| Crystal | Space group | Case | Method | Remark | Result |
|---|---|---|---|---|---|
| Mg1 Pd1 Zn1 Zr1 | F-43m | - | vdW-DF | - | DOS within ~0.4 eV of EF 0.512 states/eV per atom |
| Ni1 Si3 Zr3 | C2/m | germanium dopant on a silicon site (next to 1 Ni, 1 Si and 7 Zr), 16.7% Ge doping | PBEsol | - | DOS within ~0.4 eV of EF 0.498 states/eV per atom |
| Ca1 Cu2 In1 | Pmma | - | PBEsol | - | DOS within ~0.2 eV of EF 0.423 states/eV per atom; arithmetic mean of the Voigt and Reuss shear moduli 32.21 GPa; VRH Young's modulus 83.36 GPa; Poisson's ratio from the Hill-averaged bulk and shear moduli 0.294; aggregate compressional wave velocity VP 4.189 km s⁻¹; polycrystalline transverse sound velocity 2.263 km s⁻¹ |
| Pd2 Ti1 | I4/mmm | - | HSE12s | - | DOS within ~0.4 eV of EF 0.443 states/eV per atom |
| Ba1 Cu1 La1 Te3 | Pnma | selenium dopant on a tellurium site (site 2 of 3), 8.33% Se doping | HSE06 | - | lattice constant a 11.78 Å; lattice parameter b 4.538 Å; c 14.90 Å; ⟨d⟩ from the doped site to its 2 NNs 2.682 Å; lattice volume change on a per-atom basis -2.147 % |
| Cr1 Fr1 N2 | Fd-3m | neutral chromium vacancy, supercell of 32 atoms | HSE06 | - | DOS within ~0.4 eV of EF 0.160 states/eV per atom |
| Be1 Cl4 Cu2 | I-42m | neutral beryllium vacancy, relative to the pure elements, supercell of 35 atoms | r2SCAN+D3(BJ)-ATM | - | energy of formation 3.01 eV |
| TiSn3S8 | P2/m | - | TASK | - | CBM effective mass 0.71 m₀ |
| Nb1 Rh1 | P4/mmm | manganese dopant on a rhodium site, 1 in every 16 substituted | r2SCAN | doubtful | substitutional energy 1.02 eV |
| Ag5 Ba6 Pd1 | Cmmm | - | PBEsol | - | ΘD (elastic) 150.6 K |
| Co2 Ni7 Sc3 | C2/m | neutral cobalt antisite on the nickel site (6-fold site), supercell of 36 atoms | PBEsol | - | DOS within ~0.4 eV of EF 1.079 states/eV per atom; spin polarization ratio near the Fermi energy -33.48 %; cell spin magnetic moment 11.33 Bohr magnetons; maximum local spin moment 1.318 Bohr magnetons |
| Pt2 Yb1 | Fd-3m | neutral ytterbium vacancy, supercell of 24 atoms | r2SCAN | doubtful | DOS within ~0.4 eV of EF 4.511 states/eV per atom |
| Cu7 Pt4 Rh1 | P-3m1 | silver dopant on a platinum site (site 1 of 2), 25% Ag doping | PBEsol | - | DOS within ~0.4 eV of EF 0.521 states/eV per atom |
| ordered GaP0.5As0.5 | - | (0001) thin film, roughly 13 angstroms thick | N12-SX | - | workfunction 3.95 eV |
| Sc3Ga2N5 | - | (001) film, about 8 Å thick ({110} on the underlying cubic axes), with P for the outermost N | PBEsol | - | average nearest-neighbor distance ⟨dNN⟩ 2.203 Å; thickness between the outermost atoms 7.985 Å; substituent–host nearest-neighbor distance in the film 2.436 Å |
| Ni2 P3 Zr2 | P-1 | platinum dopant on a nickel site (site 1 of 2), 1 in every 8 substituted | rVV10 | - | DOS within ~0.4 eV of EF 0.460 states/eV per atom |
| Zr8Ga3Co | P422 | - | r2SCAN+rVV10 | - | computed energy gap 0.00 eV |
| Ba2 Ge1 Te5 | Cm | neutral barium vacancy, supercell of 32 atoms | r2SCAN | - | DOS within ~0.4 eV of EF 0.342 states/eV per atom |
| MnGe4Se5 | - | (100) film, about 9 Å thick, with Pb for the outermost Ge | PBEsol | - | average nearest-neighbor distance ⟨dNN⟩ 2.603 Å; thickness between the outermost atoms 8.423 Å; substituent–host nearest-neighbor distance in the film 2.788 Å |
| ordered Sn0.5Ge0.5SSe | P21/m | isolated sheet, 2-layer-thick film | rVV10 | doubtful: the gap is so narrow that the bands may be inverted | CBM effective mass 0.32 m₀ |
| Se3 Sr1 Zr1 (010) | Pnma | t_film = 7.9 Å | HISS | - | EA 3.68 eV |
| Ni6 P4 Sc1 | P-6m2 | neutral phosphorus vacancy (9-fold site), supercell of 33 atoms | PBEsol | - | DOS within ~0.4 eV of EF 0.553 states/eV per atom |
| Ag2 Al1 Te4 Zn1 | C2 | - | HSE06 | - | DOS within ~0.4 eV of EF 0.478 states/eV per atom |
| S4 Se4 Sn1 W3 | Pm | neutral selenium vacancy (site 1 of 4), supercell of 24 atoms | GFN1-xTB (tight binding) | doubtful: it relaxed to a cell whose proportions differ from the given one's by over 8% | DOS within ~0.4 eV of EF 0.193 states/eV per atom |
| Bi2Se2Te | R3m | sheet, 2 layers | HSE06+D3 | doubtful | EA 4.40 eV |
| WAl5 | P6322 | As substituting for Al (site 2 of 3), 1 in 40 | HSE06 | doubtful | substitutional energy 0.92 eV |
| As1 Ge2 Pd6 (10-10) | P-62m | t_film = 17.8 Å | rev-vdW-DF2 | - | DOS within ~0.2 eV of EF 0.254 states/eV per atom |
| VO2 | P-1 | (010) surface, 5.0 Å film | PBEsol | - | DOS within ~0.2 eV of EF 0.412 states/eV per atom; spin polarization ratio near the Fermi energy 90.74 %; maximum local spin moment 1.213 Bohr magnetons |
| InB3N4 | P3m1 | (11-20) surface, 6.9 Å film | PBEsol | - | ionization energy 4.96 eV |
| In4P2AsSb | Cm | Ge substituting for P (site 3 of 4), 1 in 8 | HSE06 | - | substitutional energy 1.49 eV |
| C2 W1 Y1 | Pnma | sulfur dopant on a carbon site (next to 2 W), 1 in every 16 substituted | BEEF-vdW | - | DOS within ~0.4 eV of EF 0.317 states/eV per atom |
| ordered CdSiAs0.5P1.5 | C2 | - | r2SCAN | - | mean P–neighbor distance (4 nearest neighbors) 2.416 Å; mean As–neighbor distance (4 nearest neighbors) 2.494 Å |